Computed values

1. amorphous HfO2 surface at a coverage of 6.7 OH per nm², C atom (bonded to 3 H and F) of intact adsorbed CH3F, adsorption density 0.84 nm⁻²: HSE06 ΔSCF on r2SCAN+rVV10 geometries (remark: not checked against measurements; one small patch, and a learned potential made the glass; less sure, as electrons probably drifted into a level that the hole pulls down) C 1s photoelectron binding-energy shift ΔE_b, taking C bonded to 3 H and F in gaseous CH3F as zero -1.06 eV